Simulation summary

| crystal | space group | system | functional | change of the net moment by a vacancy [μB] |
|---|---|---|---|---|
| Ag4HgGe2S7 | Cc | neutral S vacancy | r²SCAN | 0.00 |